Calculated properties

Compound; Symmetry; System; measured; Method; Result
Li2NbAsO6; R-3; -; -; PBE; "density ρ 4.671 g cm⁻³; avg. NN distance rNN 1.899 Å; unit-cell edge length a 5.098 Å; unit-cell edge length c 13.16 Å; avg. NN distance at the As site (6 neighbors) 1.858 Å"
cubic BaSnO3; Pm-3m; -1.5% uniaxial strain along [110]; unstrained BaSnO3 (Pm-3m): density = 7.238 g/cm³; PBEsol; "density ρ 7.259 g cm⁻³; avg. NN distance rNN 2.218 Å; shortest O–neighbor distance in the first coordination shell 2.050 Å; distance from O to its farthest first-shell neighbor 2.069 Å; mean transverse normal strain 0.364 %"
RuNbO4; Cmmm; -; -; PBEsol; "density ρ 6.469 g cm⁻³; avg. NN distance rNN 1.997 Å; unit-cell edge length a 6.495 Å; unit-cell parameter b 6.596 Å; unit-cell edge length c 3.092 Å; avg. NN distance at the Ru site (6 neighbors) 1.996 Å"
GeSiO₄; Fmmm, orthorhombic; -; -; PBE; "density ρ 2.309 g cm⁻³; avg. NN distance rNN 1.656 Å; unit-cell edge length a 5.430 Å; unit-cell parameter b 12.92 Å; unit-cell edge length c 13.50 Å; avg. NN distance at the Ge site (4 neighbors) 1.728 Å"